Calculated properties

CsRb5Au2Br4 (space group C2/m)
functional: r²SCAN
min. optical phonon freq. at Γ (imag. as negative): 32.38 cm^-1
one-third of the trace of the high-frequency dielectric tensor: 2.783
orientationally averaged refractive index in the long-wavelength limit: 1.668